HSE06 gives KTlCdZrS4 [I222] a formation enthalpy of -1.10 eV atom⁻¹. PBEsol+SOC gives trigonal U2PN2 [#164] a theoretical VBM–CBM gap of 0.00 eV. MACE-MPA-0 (machine-learned potential) predicts that Zr2InB [R-3m] (remark: without LO-TO splitting) has an ω<sub>max</sub>(Γ) of 409 1/cm. MACE-MPA-0 (machine-learned potential) predicts that AlCu<sub>6</sub> [C2/m, no. 12] has a V/N of 12.3 Å3/atom.